Computed values

Calculations on ScLaPt2Al2 (P-3m1, #164) with WC yield a D(E) averaged from about 0.2 eV below to about 0.2 eV above EF of 0.747 states/eV per atom.

Calculations on KRhF6 (R-3, #148) with DFT-PBEsol yield a D(E) averaged from about 0.2 eV below to about 0.2 eV above EF of 0.847 states/eV per atom, a spin polarization around the Fermi energy of -99.99 % and a highest spin moment of any atom of 1.026 Bohr magnetons.

With r²SCAN+rVV10, we obtain for Mn2B2Si (Cmmm, #65) (-2.4% isotropic strain within the (001) plane) a D(E) averaged from about 0.2 eV below to about 0.2 eV above EF of 0.398 states/eV per atom, a strain-induced change in total energy of 21.87 meV/atom and a mean biaxial stress (tension positive) of -17.70 GPa.

Calculations on TaNbV3 (Cm) (at 9 GPa) with HSE12s yield a D(E) averaged from about 0.2 eV below to about 0.2 eV above EF of 0.955 states/eV per atom.

With optB88-vdW, we obtain for SbGeSi6 (R3, #146) a D(E) averaged from about 0.2 eV below to about 0.2 eV above EF of 0.324 states/eV per atom.

Calculations on MgIr2Sn2 (P-3m1, #164) with HISS+SOC yield a D(E) averaged from about 0.2 eV below to about 0.2 eV above EF of 0.323 states/eV per atom.

Calculations on V2TiSiC4 (P3m1, #156) (+2.25% strain applied along the [0001] axis) with DFT-r2SCAN yield a D(E) averaged from about 0.2 eV below to about 0.2 eV above EF of 0.494 states/eV per atom, a strain-induced change in total energy of 4.822 meV/atom and a σ_uniaxial (tensile > 0) of 5.882 GPa.

Calculations on Ta2Ru3IrAl2 (P4mm, #99) with HISS yield a D(E) averaged from about 0.2 eV below to about 0.2 eV above EF of 0.314 states/eV per atom.

Calculations on TaWInC (P-6m2, #187) with AM05 yield a D(E) averaged from about 0.2 eV below to about 0.2 eV above EF of 0.446 states/eV per atom.

With HLE17, we obtain for Hf2RuN3 (Immm, #71) a D(E) averaged from about 0.2 eV below to about 0.2 eV above EF of 0.244 states/eV per atom.

Calculations on Sc2AgSn (Fm-3m, #225) with rev-vdW-DF2 yield a D(E) averaged from about 0.2 eV below to about 0.2 eV above EF of 1.093 states/eV per atom and a ⟨vF⟩ of 1.848 10⁵ m/s.

Calculations on ZrCoGe (P4/nmm, #129) with AM05 yield a D(E) averaged from about 0.2 eV below to about 0.2 eV above EF of 0.903 states/eV per atom.

Calculations on TiRhPdCu (Pmmm, #47) (constrained to the ZrRhPdCu lattice) with DFT (LDA) yield a D(E) averaged from about 0.2 eV below to about 0.2 eV above EF of 0.331 states/eV per atom and a ⟨vF⟩ of 2.850 10⁵ m/s.

With DFT-HSE06, we obtain for CaCuPtSi2 (I-4m2, #119) (ε_biax = +2.4% in the (001) plane, all other strains zero) a D(E) averaged from about 0.2 eV below to about 0.2 eV above EF of 0.347 states/eV per atom, a strain-induced change in total energy of 13.94 meV/atom and a mean biaxial stress (tension positive) of 5.224 GPa.

With mBEEF, we obtain for SrCu5 (F-43m) (on the lattice of SrAu5) (remark: doubtful: the cell isn't fully relaxed) a D(E) averaged from about 0.2 eV below to about 0.2 eV above EF of 0.463 states/eV per atom.

Calculations on Ba3SrN4Br2 (P1, #1) with DFT-r2SCAN yield a D(E) averaged from about 0.2 eV below to about 0.2 eV above EF of 0.459 states/eV per atom.

Calculations on SrVNiAs2 (I-4m2) with N12 yield a D(E) averaged from about 0.2 eV below to about 0.2 eV above EF of 0.574 states/eV per atom, a spin polarization around the Fermi energy of 51.68 % and a highest spin moment of any atom of 0.850 Bohr magnetons.

Calculations on MgCdZn2 (I4/mmm, #139) with WC yield a D(E) averaged from about 0.2 eV below to about 0.2 eV above EF of 0.321 states/eV per atom.

Calculations on Zn3SnS2Se2 (Cmmm, #65) with DFT-r2SCAN yield a D(E) averaged from about 0.2 eV below to about 0.2 eV above EF of 0.149 states/eV per atom.

With DFT-HSE06, we obtain for Y3GeS2 (P-3m1, #164) a D(E) averaged from about 0.2 eV below to about 0.2 eV above EF of 0.264 states/eV per atom.

With DFT-PBEsol, we obtain for CsCl-type MnRh a D(E) averaged from about 0.2 eV below to about 0.2 eV above EF of 0.772 states/eV per atom, a ⟨vF⟩ of 4.105 10⁵ m/s, a spin polarization around the Fermi energy of 76.60 % and a highest spin moment of any atom of 3.385 Bohr magnetons. Experiment gives MnRh (tetragonal CuAu (L1_0) type, P4/mmm) an ordered moment of 2.3 μB (for Mn, 77 K, neutron diffraction).

Calculations on TaAu (P4/mmm, #123) with r²SCAN+SOC yield a D(E) averaged from about 0.2 eV below to about 0.2 eV above EF of 0.620 states/eV per atom.

Calculations on Ti3Pt2Al (P4/mmm, #123) with DFT-r2SCAN yield a D(E) averaged from about 0.2 eV below to about 0.2 eV above EF of 0.991 states/eV per atom.

Calculations on β-gold monoselenide with r²SCAN+D3(BJ) yield a D(E) averaged from about 0.2 eV below to about 0.2 eV above EF of 0.049 states/eV per atom.